DFT results

With r2SCAN+rVV10, quasi-harmonic to first order, we obtain for tetragonal In2CuPS2 (space group I-4m2) a mean linear thermal expansion from 300 to 1000 K by r2SCAN of 7.7 10⁻⁶/K, a thermal pressure coefficient at 300 K by r2SCAN of 1.50 MPa/K, a mean Grüneisen parameter at 300 K by r2SCAN of 0.89, a mean linear thermal expansion at 300 K by r2SCAN of 6.9 10⁻⁶/K, a thermal expansion along a at 300 K by r2SCAN of 7.9 10⁻⁶/K and a thermal expansion along b at 300 K by r2SCAN of 7.9 10⁻⁶/K. Calculations on BaDyCuTe3 (space group Cmcm) with r2SCAN+rVV10, quasi-harmonic to first order yield a mean linear thermal expansion from 300 to 1000 K by r2SCAN of 15.2 10⁻⁶/K, a thermal pressure coefficient at 300 K by r2SCAN of 1.87 MPa/K, a mean Grüneisen parameter at 300 K by r2SCAN of 1.42 and a mean linear thermal expansion at 300 K by r2SCAN of 15.0 10⁻⁶/K.